Simulation summary

At the DFT-HSE06 level, the (100) surface of Cd2Hg2ZnS5 (I-4m2, #119) (6.1 Å thin film) shows an ionization potential of 6.20 eV. At the DFT (LDA) level, the (010) surface of ScIn3S6 (P21/m) (5.7 Å film) shows an ionization potential of 6.40 eV.